First-principles data

Formula, System, Method, Density of states within about 0.4 eV of the Fermi level [states/eV per atom]
Se10Ta4W, "Nb_Ta center (site 4 of 4) in a sheet, 1 in every 8 substituted", vdW-DF2, 0.495